Calculated properties

Task: estimate the HSE06@PBE result for a (110) slab of zinc-blende tin monocarbide [#216] (slab thickness 5.4 Å, H-passivated).
Answer: conduction band minimum below the vacuum level 2.09 eV